Simulation summary

* Na2PrHoSe4 (P2/m): r2SCAN+rVV10 shifted to the HSE06 gap zero-frequency electronic refractive index 2.39, electronic contribution to the dielectric constant 5.71, n(589 nm) 2.57, long-wavelength birefringence 0.143, optical birefringence at 589 nm 0.196, direct-transition absorption onset at α = 1 × 10⁴ cm⁻¹ 3.23 eV
* C12H14N2O6P2Zn (P-1): r2SCAN+rVV10 shifted to the HSE06 gap zero-frequency electronic refractive index 1.76, electronic contribution to the dielectric constant 3.09, n(589 nm) 1.80, long-wavelength birefringence 0.343, optical birefringence at 589 nm 0.404, Abbe value 22
* Cd2Na3O6Os (C2/m): r2SCAN shifted to the HSE06 gap zero-frequency electronic refractive index 2.12, electronic contribution to the dielectric constant 4.48, n(589 nm) 2.28, long-wavelength birefringence 0.277, optical birefringence at 589 nm 0.452, direct-transition absorption onset at α = 1 × 10⁴ cm⁻¹ 2.59 eV
* ordered TlI0.2Br0.8 (I4/mmm): r2SCAN+rVV10 shifted to the HSE06 gap zero-frequency electronic refractive index 2.26, electronic contribution to the dielectric constant 5.09, n(589 nm) 2.41, long-wavelength birefringence 0.005, optical birefringence at 589 nm 0.009, direct-transition absorption onset at α = 1 × 10⁴ cm⁻¹ 2.83 eV [expt.: TlI0.2Br0.8 (phase not stated): refractive index = 2.468 (at 589 nm)]
* Cl6RbSnTm (P312): r2SCAN+rVV10 shifted to the HSE06 gap zero-frequency electronic refractive index 1.78, electronic contribution to the dielectric constant 3.17, n(589 nm) 1.83, long-wavelength birefringence 0.055, optical birefringence at 589 nm 0.063, Abbe value 23
* As2Rb2S6Sn (P-3): r2SCAN+rVV10 shifted to the HSE06 gap zero-frequency electronic refractive index 2.41, electronic contribution to the dielectric constant 5.82, n(589 nm) 2.60, long-wavelength birefringence 0.345, optical birefringence at 589 nm 0.476, direct-transition absorption onset at α = 1 × 10⁴ cm⁻¹ 1.81 eV
* Br6GaTiTl2 (P-1): r2SCAN+U+rVV10 shifted to the HSE06 gap zero-frequency electronic refractive index 2.20, electronic contribution to the dielectric constant 4.85, n(589 nm) 2.37, long-wavelength birefringence 0.067, optical birefringence at 589 nm 0.098, direct-transition absorption onset at α = 1 × 10⁴ cm⁻¹ 2.49 eV
* FrCaH3 (Pm-3m): r2SCAN shifted to the HSE06 gap zero-frequency electronic refractive index 1.82, electronic contribution to the dielectric constant 3.31, n(589 nm) 1.87, Abbe value 21, direct-transition absorption onset at α = 1 × 10⁴ cm⁻¹ 3.98 eV, theoretical onset energy in excess of the band gap Eg 0.00 eV